GFN1-xTB (tight binding) gives ordered GaP0.5As0.25Sb0.25 (Cm) a cell volume per atom of 24.3 A^3/atom. DFT (PBE) gives Ge3Si3N8 (C2) (+1% uniaxial strain along [100], other dimensions held) (remark: doubtful) a direction-averaged hole mass mh (harmonic mean) of 1.465 mₑ. DFT-LDA gives Sr2HfNbO6 (P4/mmm) a ΔEf of -3.57 eV/atom. DFT-LDA predicts that PbPd3Te4 (Pmmm) has a cell volume per atom of 28.7 A^3/atom. DFT (PBEsol) gives CdPbSTe (R3m) a cell volume per atom of 26.0 A^3/atom. DFT (PBE) gives La3Si2N3O4 (Immm) (+0.75% isotropic strain within the (001) plane) a direction-averaged hole mass mh (harmonic mean) of 0.958 mₑ, a strain-induced change in total energy of 1.329 meV per atom and an average in-plane normal stress (+ tensile, − compressive) of 2.356 GPa. PET-OMAD-S+D3(BJ) (machine-learned potential) gives HfGeTi2O8 (Pmm2) ([010], [001] shear strain component = +0.75%) (remark: doubtful: it relaxed to a cell whose proportions differ from the given one's by over 8%) a strain-induced change in total energy of -14.88 meV per atom and a tangential stress of -1.956 GPa. DFT (PBEsol) gives ordered Hf0.5Zr0.5O2 (P21/c) (+3% biaxial (001) strain at constant perpendicular cell length) (remark: doubtful) a strain-induced change in total energy of 30.18 meV per atom.